anatase TiO2, palladium hopping between interstitial positions, +2 charge state by r2SCAN -> migration barrier (in all three dimensions) 1.36 eV
Mg2SnGeP4 (I-4), (110) surface, ending in MgGeP2 over P and, on the other side, ending in P over MgSn by r2SCAN -> mean surface energy 0.81 J/m², empty surface states below conduction bottom 0.65 eV, mean tensile surface stress averaged over directions 0.6 N/m
(GdxHo1−x)2Ti2O7 (x = 0.25) (Fd-3m), randomly mixed alloy by r2SCAN -> mean nearest neighbour distances (Gd–O) 2.43 Å, mean nearest neighbour distances (Ho–O) 2.39 Å
orthorhombic AgCu2PS4 (Pmn21), nitrogen-for-sulfur substitution, 2a site at (0, 0.13, 0.59) by r2SCAN with HSE06 band edges (remark: further charges may be stable) -> transition level above valence band (0/-1) 0.44 eV, transition level below conduction band (0/-1) 1.98 eV